Simulation summary

compound  case  functional  remark  mean harmonic wavenumber weighted by IR intensity [cm^-1]
α-cristobalite SiO2(101) with 4.9 single silanols per nm²  band of the O-H stretch of weakly hydrogen-bonded OH bonded to Si (the lower in wavenumber of 2 such; 2 modes per cell) at the reacting site before the step O-H* + SiMe3(OMe) → O-SiMe2(OMe)* + CH4, 1.6 nm² cell  GGA-PBEsol  such values missed their lab check in r2SCAN+rVV10  3491